## surface reaction MoO$_{2}$(CH$_{3}$)Cl* + H* ⟶ MoO$_{2}$Cl* + CH$_{4}$* on the Mo(321) slab
r²SCAN+rVV10//rev-vdW-DF2 results
remark: the same calculation in rev-vdW-DF2 missed its lab check; the saddle is only one stage's, and another may be higher; DFT didn't follow the whole path
activation energy E$_{a}$ (reference: reactants adsorbed separately): 1.40 eV

## reaction cod* → cyclo[CCH2CH2CHCHCH2CH2CH]* + H* on Al-terminated θ-CuAl2(001), cod: 1,5-cyclooctadiene
rev-vdW-DF2 results
C–H distance in the transition state, breaking bond: 1.56 Å
abs(ν$_{imag}$) at the TS, rigid slab: 1215 cm⁻¹
transition-state net Bader charge of the adsorbate: -2.31 e
ZPVE correction to the forward barrier height: -0.19 eV